Computed values

## Pd2CoNi (P3m1)
AM05 results
average DOS within approximately ±0.2 eV of the Fermi level: 1.250 states/eV per atom
⟨vF⟩: 2.812 10⁵ m/s
electron spin polarization in an energy window around EF: -67.81 %
largest on-site spin moment: 1.903 Bohr magnetons